MoBe<sub>12</sub>(001) surface (I4/mmm, No. 139) by DFT-r2SCAN => surface energy σ 2.57 J m⁻²
Ca<sub>5</sub>P<sub>8</sub>(11-2) surface (C2/m, No. 12) by DFT-r2SCAN => surface energy σ 0.81 J m⁻²